Simulation summary

Task: estimate the r2SCAN result for the ytterbium platinum silicide YbPt$_{2}$Si (Pnma).
Answer: Si 3p orbital occupancy per atom 2.8 and band center ε_3p − E$_{F}$ of occupied Si states -4.33 eV

Q: What does r2SCAN give for intermetallic La$_{5}$FeAg$_{2}$ (Pbam)?
A: The Ag 4d orbital occupancy per atom is 9.7 and the band center ε_4d − E$_{F}$ of occupied Ag states is -5.16 eV.

Task: estimate the r2SCAN result for intermetallic Ti$_{3}$CrMn$_{4}$ (P4/mmm).
Answer: Ti 3d orbital occupancy per atom 3.0, band center ε_3d − E$_{F}$ of occupied Ti states -1.73 eV, Cr 3d orbital occupancy per atom 5.0, band center ε_3d − E$_{F}$ of occupied Cr states -2.75 eV, Mn 3d orbital occupancy per atom 5.8 and band center ε_3d − E$_{F}$ of occupied Mn states -2.21 eV

Q: What does r2SCAN+U give for HgNp(PO4)2 (C2/m)?
A: The Hg 5d orbital occupancy per atom is 9.8, the centre of gravity of the occupied Hg 5d states with respect to the top of the valence band is -5.70 eV, the Np 6d orbital occupancy per atom is 1.4, the centre of gravity of the occupied Np 6d states with respect to the top of the valence band is -4.66 eV, the Np 5f orbital occupancy per atom is 3.7 and the centre of gravity of the occupied Np 5f states with respect to the top of the valence band is -0.92 eV.